When the (110) surface of HfAlC2 (P4/mmm) (9.0 Å film) is calculated with HSE, the workfunction is 4.49 eV. We ran GGA-PBEsol on Nb3N2(10-11) surface (R-3c, rhombohedral) (8.7 Å thick film) and found that its workfunction is 3.35 eV. When the (100) surface of TaCu (P4/nmm) (11.1 Å film) is calculated with r2SCAN+SOC, the workfunction is 4.22 eV. When V5Al(100) surface (Cmmm, orthorhombic) (6.4 Å thick film) is calculated with LDA, the workfunction is 5.25 eV. When hexagonal close-packed tin(11-20) surface (8.4 Å thick film) is calculated with vdW-DF2, the workfunction is 4.32 eV. Measurements on Sn (I41/amd) find a work function of 4.35 eV. We ran r²SCAN on a slab cut parallel to the (11-20) plane of Y4PdCu2Zn (thickness ≈ 7 Å, indexed as {110} in the underlying cubic cell, Ag substituted for the outermost Cu) and found that its workfunction is 3.44 eV. We ran GGA-PBEsol on Mg2La8In(001) surface (C2/m, monoclinic) (15.2 Å thick film) and found that its workfunction is 3.11 eV. We ran r2SCAN+D3(BJ)-ATM on Ag8In(100) surface (I4/mmm, tetragonal) (13.0 Å thick film) (remark: doubtful) and found that its workfunction is 4.12 eV. When the (10-10) surface of Hf2ZnC (P63/mmc) (5.6 Å film) is calculated with GGA-PBEsol, the workfunction is 3.84 eV. When YAu4Zn3(10-10) surface (R-3m, rhombohedral) (6.4 Å thick film) is calculated with GGA-PBEsol, the workfunction is 4.25 eV. When TaW6(001) surface (I4/mmm, tetragonal) (11.1 Å thick film) is calculated with r2SCAN+SOC, the workfunction is 4.12 eV. We ran r²SCAN on the (100) surface of BeZnSn2As4 (I-42m) (5.8 Å film) and found that its workfunction is 4.66 eV. We ran GGA-PBEsol on MnRhP(010) surface (Pnma, orthorhombic) (5.4 Å thick film) and found that its workfunction is 4.61 eV. We ran GGA-PBEsol on Sr5Ca2(001) surface (C2/c, monoclinic) (5.3 Å thick film) and found that its workfunction is 2.51 eV. We ran GGA-PBEsol on Ca4Pt3Ag(10-10) surface (R-3m, rhombohedral) (5.7 Å thick film) (remark: doubtful: the cells may differ in a second way, such as a distortion that only some of them made, so their differences needn't come from the stated change) and found that its workfunction is 2.97 eV. When a slab cut parallel to the (001) plane of Sc4TiSb5 (thickness ≈ 14 Å, indexed as {100} in the underlying cubic cell, Zr substituted for the outermost Sc) is calculated with GGA-PBEsol, the workfunction is 3.96 eV. When N_Se in a sheet of SbSeCl (1 in every 10 substituted) is calculated with GGA-PBEsol (remark: doubtful), the workfunction is 6.05 eV. We ran HSE on the (001) surface of Fe4Co (Fmmm) (9.9 Å film) and found that its workfunction is 4.94 eV. We ran r2SCAN+rVV10 on the (110) surface of TiV5 (C2/m) (7.3 Å film) and found that its workfunction is 3.92 eV. When Ti2NbMoC4(11-20) surface (R-3m, rhombohedral) (6.1 Å thick film) is calculated with GGA-PBEsol, the workfunction is 4.05 eV. We ran r2SCAN+rVV10 on NiAgZn4(100) surface (C2/m, monoclinic) (17.2 Å thick film) and found that its workfunction is 3.83 eV. We ran GGA-PBEsol on AuAgIn(110) surface (I4mm, tetragonal) (10.1 Å thick film) and found that its workfunction is 4.55 eV. When the (100) surface of RhAs (Pnma) (14.1 Å film) is calculated with TM, the workfunction is 4.95 eV. When the (100) surface of Au2Cu (Pnma) (8.3 Å film) is calculated with r²SCAN, the workfunction is 4.80 eV.